DFT results

crystal; space group; system; method; remark; substitution energy [eV]
triclinic MgCd₂Hg₄Te₇; P1; In-for-Hg substitution (In_Hg) (site 2 of 4), substitution level 1/8; DFT-HSE06; doubtful; 0.36